Calculated properties

bare Ru(0001) surface, N atom (bonded to 2 C and Ta; one of 2 alike) of intact adsorbed Ta(NMe2)5, adsorption density 0.99 nm⁻²; RPBE ΔSCF on r²SCAN+rVV10 geometries (remark: not checked against measurements; at best metastable, as a reacted form is lower; the hole is probably overscreened in this small cell; a charge-transfer final state, so the main line may lie higher); core-level N 1s binding-energy shift (relative to N bonded to 2 C and Ta in gaseous Ta(NMe2)5, 1.44, 1.45 and 2.03 Å from its heavy neighbours, after adding the adsorbate-free surface's work function): -0.01 eV
amorphous In-Ga-Zn-O (In:Ga:Zn = 4:2:3), O atom (bonded to 1 Ga and 1 Zn; to 1 Ga and 2 Zn without the defect; 3.37 Å from the defect) at an O vacancy (charge 0; the missing O was bonded to 2 In and 2 Zn; nearest metals In at 2.1 Å, Zn at 2.1 Å, Zn at 2.6 Å, In at 3.2 Å and In at 3.5 Å); r2SCAN (remark: not checked against measurements; a learned potential made the glass; it may ionize in a larger cell; includes a lasting rearrangement of the glass; with the core hole its sign may differ); initial-state O 1s core-level shift (CLS) from the mean O binding energy in the defect-free film: -1.09 eV; initial-state O 1s core-level binding energy shift relative to the same atom in the defect-free structure: -0.70 eV
gaseous CoH(CO)4⁻, doublet, rearranged, anion of: tetracarbonylhydridocobalt; ωB97X-D3(BJ); Hirshfeld charge on Co: -0.12 e; Hirshfeld charge on H: -0.01 e; Hirshfeld N_α − N_β for the Co atom: 0.78; Hirshfeld N_α − N_β for the H atom: 0.05
tetragonal P42/nmc ZrO2 with Al substituting 3.12% of the cation sites and F substituting 1.56% of the anion sites, σ = 0, single SQS configuration, Zr31AlO63F; r²SCAN+rVV10; volume per cation: 33.50 Å³
an O vacancy with added F near the interface of amorphous SiO2 on amorphous InGaZnO4, 1.6 Å into the amorphous SiO2 from interface 1; HSE06 (remark: one site in one model; shallow levels aren't counted; includes a wider rearrangement of the stack); thermodynamically stable charge state for all Fermi levels in the gap of amorphous InGaZnO4: 1 e
elementary step Pt(CH2)* → Pt* + CH2* on the Si termination of PtSi(011) (cell with b < a < c); r²SCAN+rVV10//rev-vdW-DF2 (remark: this method puts whole depositions too far uphill); reaction energy with each species adsorbed separately: 0.27 eV
substitutional Cl at the O site in a-InGaZnO with In:Ga:Zn = 1:1:2, O site, pre-defect nearest-neighbor distances 1.94 Å (Zn), 2.00 Å (Zn), 2.12 Å (In), 2.14 Å (Ga); HSE06 (relaxed in HSE06) (remark: a learned potential made the glass; not checked against measurements; one site in one model; includes a lasting rearrangement of the glass); (+/−) charge transition level below the CBM: -0.59 eV
near-interface N dangling bond with three Ga back bonds for SiO2 on polar-oriented GaN, 0.8 Å into the GaN from interface 2, the N face, (000-1), of GaN against SiO2, total charge 0, reaction: N• + H2 → N-H + H; r²SCAN+rVV10 + transition-state theory with a kT/h prefactor (remark: one path at one site in one model; not checked against measurements); log10(k_rev/s⁻¹) with zero-point energy correction at 125 °C: 5.0; log10(k_rev/s⁻¹) with zero-point energy correction at 400 °C: 8.5
cubic Sc2O3 (space group Ia-3), interstitial Li, in the lowest form on its migration path; r2SCAN (remark: a rival form or path lies close; not checked against measurements); algebraically smallest eigenvalue of P_ij, the elastic dipole tensor, in the +1 charge state with E_F at the valence-band edge (positive if the crystal expands): 3.9 eV; P_2 (principal elastic dipole components ordered P_1 ≤ P_2 ≤ P_3, positive = expansive), q = +1, E_F = E_VBM: 5.0 eV; highest principal component of the elastic dipole tensor, P_max (charge state +1, Fermi level at the valence band maximum, positive for expansion of the host): 7.0 eV
methylated a-SiO2 slab modeling SiOCH, bearing 2.8 Si-CH3 groups and 1.4 OH groups per nm², inhibitor layer of (tert-butyl)(dimethylamino)dimethylsilane (bound by SiMe2(tBu)(NMe2) + H* → SiC6H15* + C2H7N), 1.45 nm² of surface per supercell; HSE06-D3(BJ)//r²SCAN+rVV10 (remark: r2SCAN+rVV10 missed its lab check on layers' densities and losses; one more molecule would fit; one patch of a glass that a learned potential made; the slab may have a lower form); saturation coverage, until sites run out or further molecules gain over 0.6 eV less than the first: 0.7 molecules per nm²
gaseous WClBr2, name: dibromochlorotungsten; ωB97M-V without VV10//ωB97X-D3(BJ); permanent dipole moment: 0.13 D
diamond (carbon), La_C defect, q = -1, no scattering by free electrons or holes; r²SCAN + T-matrix and Boltzmann transport (remark: this method missed its lab check on dopants that give free carriers); phononic thermal conductivity at 300 K with 1 × 10¹⁷ defects per cubic centimeter: 2330 W/m·K; lattice thermal conductivity κ_L (300 K, 1e18 defects/cm³): 2150 W/m·K; phononic thermal conductivity at 300 K with 1 × 10¹⁹ defects per cubic centimetre: 1340 W/m·K; phononic thermal conductivity at 300 K with 1 × 10²⁰ defects per cubic centimeter: 372 W/m·K
perovskite SrTiO3 with 1 Al for Ti and 1 interstitial H in 8 formula units, lowest arrangement found, stress-free, space group P1; r²SCAN+rVV10 (remark: not checked against measurements); CN_eff(Ti): 5.8; maximum Ti displacement from the ideal position: 0.21 Å; ⟨Al–X⟩ bond length: 1.922 Å; minimum bond length around Al: 1.873 Å; CN_eff(Al): 6; maximum Al displacement from the ideal position: 0.04 Å
molybdenum phosphide (MoP) (space group P-6m2, hexagonal), suspended 1.18 nm diameter [0001]-oriented nanowire, 24-atom Mo12P12 repeat unit; r2SCAN (remark: this method missed its lab check on elements' work functions); WF: 4.68 eV
adsorbed PH3 on rutile SnO2(110) after fluorination to 4.7 terminal plus 4.7 bridging F per nm², coverage 0.78 per nm², reacted: PH3F (with F from the surface, on F); rev-vdW-DF2//r²SCAN+rVV10 (remark: not checked against measurements; electrons probably enter the slab's conduction band, so it's sensitive to the cell and method; depends on the slab's thickness; other products may be lower); E_ads for reactive adsorption from the gas phase (negative if exothermic): -1.40 eV
amorphous In-Ga-Zn oxide (In:Ga:Zn = 1:3:6), Ga atom (neighbours O at 1.79, 1.82, 1.86 and 1.89 Å; nearest metal Zn at 2.78 Å; 2.76 Å from the defect) at interstitial H (charge 0; as H on metal; nearest metals Zn at 1.8 Å, Ga at 2.8 Å, Zn at 2.9 Å, Zn at 3.0 Å and Zn at 3.2 Å); LAK on r²SCAN geometries (remark: a learned potential made the glass; the structure isn't a minimum in HSE06; this form is never the stable one in HSE06); N_s↑ − N_s↓ in the atom's PAW sphere: -0.001 electrons; atomic p spin population (PAW sphere): -0.003 electrons; net spin of d character in the atom's projector augmented-wave sphere: -0.001 electrons
gas-phase reaction Y(dmap)3 → Y(dmap)2 + dmap, dmap: 1-dimethylamino-2-propoxo; r²SCAN-D4//PBE0-D3(BJ) (remark: not checked against measurements; the functionals disagree widely); enthalpy of bond dissociation at 298 K: 489.4 kJ mol⁻¹
Al/Ta co-doped tetragonal Hf0.5Zr0.5O2 (P42/nmc) with 3.12% Al and 3.12% Ta on the cation sites, σ = 0, single SQS configuration, Hf15Zr15AlTaO64; LDA (remark: the same calculation in r2SCAN+rVV10 missed its lab check); total energy relative to the ferroelectric orthorhombic phase (Pca21): 26.4 meV per formula unit
the reaction acac* + HI* → Hacac* + I* on Co(0001), Hacac: acetylacetone (enol), acac: acetylacetonate; harmonic transition-state theory on optB88-vdW//rev-vdW-DF2 (remark: the same calculation in rev-vdW-DF2 missed its lab check on barriers; no saddle, as the path falls straight to the products); 200 °C forward rate constant per site at unit coverages, log10(k/s⁻¹): 11.9; 300 °C forward rate constant per site at unit coverages, log10(k/s⁻¹): 12.0; 400 °C forward rate constant per site at unit coverages, log10(k/s⁻¹): 12.1; common logarithm of the rate constant of the back reaction in s⁻¹ per site, at 300 °C and unit coverages: 1.5
adsorbed CH3CH(CH3)CH3 on Al-terminated θ-CuAl2(001); detailed balance with unit sticking on optB88-vdW//rev-vdW-DF2 (remark: the same calculation in rev-vdW-DF2 missed its lab check on binding energies); log10 k_des(200 °C) in s⁻¹: 10.9; log10 k_des(300 °C) in s⁻¹: 11.6; log10 k_des(400 °C) in s⁻¹: 12.0
Σ17 (530)[001] symmetric tilt boundary in bcc molybdenum containing ruthenium impurities, on Mo sites, solute coverage 1.15 atoms/nm²; r²SCAN + Landauer transport (remark: this method missed its lab check on pure metals' clean boundaries; may not be converged); increase in resistance-area product over the clean boundary: -0.047 fΩ m²; specific resistance: 0.814 fΩ m²; mean probability of electron backscattering at the interface: 49.3 %; Landauer conductance per unit cross-sectional area: 0.6063 ×10¹⁵ S/m²
a-InGaZnO4 model prepared by cooling at 3 K/ps, O atom (bonded to 2 In, 1 Ga and 1 Zn; 3.62 Å from the defect) at an O vacancy holding one H (charge +1; as H on metal; the missing O was bonded to 3 In; nearest metals In at 2.1 Å, In at 2.1 Å, In at 2.2 Å, Zn at 2.9 Å and Ga at 3.4 Å); LAK on r²SCAN geometries (remark: such values missed their lab check; a learned potential made the glass); C_Q(¹⁷O): -2.24 MHz
amorphous oxide of Ga and Zn in the atomic ratio 1:2, Zn atom (neighbours O at 1.89, 2.01, 2.07 and 2.14 Å; nearest metal Zn at 2.79 Å; 2.21 Å from the defect) at an O vacancy (charge +1; the missing O was bonded to 2 Ga and 1 Zn; nearest metals Ga at 1.7 Å, Ga at 1.7 Å, Zn at 2.2 Å, Zn at 2.7 Å and Zn at 3.6 Å); LAK on r²SCAN geometries (remark: not checked against measurements; a learned potential made the glass; the isotropic part lacks core polarization; this form is never the stable one in HSE06); contact hyperfine coupling to the Zn-67 nucleus: -9.5 MHz; ⁶⁷Zn hyperfine principal value (smallest in magnitude): -6.8 MHz; ⁶⁷Zn HFC tensor principal value of intermediate magnitude: -9.9 MHz; zinc-67 principal hyperfine parameter A of largest magnitude: -11.7 MHz
NiHF → NiH + F (gas phase); CCSD(T)//ωB97X-D3(BJ) (remark: not checked against measurements); bond dissociation energy (BDE) at 0 K: 4.38 eV